We ran r²SCAN on a neutral Co vacancy in CoPt2Cu in P4/mmm and found that its net moment change per monovacancy (ΔM_vac) is -2.05 Bohr magnetons.

When BaNiO3 in P63/mmc is calculated with r²SCAN, the modulus of rigidity (G) is 78 GPa and the elastic modulus is 195 GPa.